* orthorhombic MnPd2 (Immm): OFR2 (remark: not the ground state) N(E) within ~0.2 eV of EF 0.589 states/eV per atom, average Fermi velocity 4.767 10⁵ m/s, spin polarisation in the vicinity of the Fermi level -9.91 %, highest spin magnetic moment among all atomic sites 3.971 Bohr magnetons; vs measured: MnPd2 (orthorhombic, Pnma): ordered moment 4 μB (powder, for Mn, sample with 32 at% Mn, neutron diffraction)